[PBEsol ΔSCF on r2SCAN+rVV10 geometries] clean monoclinic HfO₂(1̄11) slab, F atom (in F5Mo; bonded to Mo; one of 2 alike) of the adsorbed product of the step MoF6 → MoF5* + F*, coverage 0.76 × 10¹⁴ cm⁻² (remark: not checked against measurements; the product may have lower forms): F 1s CLS vs. Mo-bonded F in gas-phase MoF₆ = -3.20 eV
[RPBE ΔSCF on r2SCAN+rVV10 geometries] bare Ru(0001), F atom (bonded to 3 Ru of the surface; one of 2 alike) of reacted F2 (split into 2 × F (on Ru)), coverage 0.99 per nm² (remark: not checked against measurements; other products may be lower): F 1s core-level shift vs. F-bonded F in gaseous F₂ (adsorbate-free surface work function added to the binding energy) = -8.62 eV
[r2SCAN ΔSCF on r2SCAN+rVV10 geometries] amorphous SiO₂ bearing 4.1 OH groups per square nanometer, F atom (in BF2; bonded to B; one of 2 alike) of reacted BF3 (split into BF2 (on O) and F (on Si)), coverage 0.69 × 10¹⁴ cm⁻² (remark: not checked against measurements; one small patch, and a learned potential made the glass; the surface is metastable, as it has a lower form; other products may be lower): F 1s CLS vs. B-bonded F in gas-phase BF₃ = -1.66 eV, F 1s CLS in the initial-state approximation, relative to F bonded to B in isolated BF₃ molecules = -0.36 eV, final-state contribution to the F 1s core-level shift relative to F bonded to B in gas-phase BF₃ = -1.30 eV
[PBEsol ΔSCF on r2SCAN+rVV10 geometries] hydroxylated α-Al₂O₃(0001) termination with 15.3 μ-OH/nm², F atom (bonded to Nb; accepting an H bond from O; one of 5 alike) of intact adsorbed NbF5, coverage 0.73 × 10¹⁴ cm⁻² (remark: not checked against measurements; a bond of the surface opens; less sure, as electrons probably drifted into a level that the hole pulls down): F 1s core-level shift relative to F bonded to Nb in gas-phase NbF₅ (heavy-atom neighbor at 1.84 Å) = -3.22 eV
[HSE06 ΔSCF on r2SCAN geometries] monoclinic ZrO2 (P21/c), F on O's site next to Ge on Zr's site, charge +1, on the O site with 3 Zr at 2.05 to 2.16 Å, atom: F with 2 Zr at 2.20 to 2.27 Å, 1 Ge at 2.39 Å and 5 O at 2.60 to 2.80 Å, part of the defect (remark: such values missed their lab check, which had only other elements): F 1s binding energy minus that of fluorine substituting for oxygen in charge state +1 = -0.94 eV
[HSE06 ΔSCF on r2SCAN+rVV10 geometries] β-Si3N4(0001) with 6.0 NH2 and 6.0 NH per nm², F atom (in F5Mo; bonded to Mo; F-Mo 1.91 Å) of the adsorbed product of the step N-H* + MoF6 → N-MoF5* + HF, coverage 0.67 per nm² (remark: not checked against measurements; the product may have lower forms; less sure, as electrons probably drifted into a level that the hole pulls down): F 1s CLS vs. Mo-bonded F in gas-phase MoF₆ = -6.48 eV
[r2SCAN ΔSCF on r2SCAN+rVV10 geometries] bare Mo(110), F atom (bonded to Hf) of intact adsorbed HfF4, coverage 0.89 per nm² (remark: not checked against measurements): F 1s BE shift (after adding the work function of the surface without adsorbates, reference: F attached to Hf in HfF₄ vapor) = -3.33 eV, initial-state part of BE(F 1s) + Φ(adsorbate-free surface) − BE(1s of Hf-bonded F in HfF₄ gas) = -0.91 eV, final-state contribution to the F 1s core-level shift relative to F bonded to Hf in gas-phase HfF₄, with the work function of the adsorbate-free surface added = -2.42 eV
[PBEsol ΔSCF on r2SCAN+rVV10 geometries] Si(100)-(2×1) slab with one OH at the same end of every dimer in a row and one H at the opposite end, F atom (in C4F5; bonded to C; F-C 1.32 Å; one of 4 alike) of reacted hexafluorobutadiene (split into C4F5 (on Si) and F (on Si)), coverage 0.85 × 10¹⁴ cm⁻² (remark: not checked against measurements; other products may be lower): F 1s core-level shift relative to F bonded to C in gas-phase C₄F₆ (heavy-atom neighbor at 1.31 Å) = -1.85 eV